| Formula | Symmetry | Method | Net magnetic moment [μB/atom] |
|---|---|---|---|
| Cr2PtSe2Te4 | P3m1 | DFT-PBEsol | 0.6 |
| FeHgBaAs₂ | F222 | DFT-r2SCAN | 0.0 |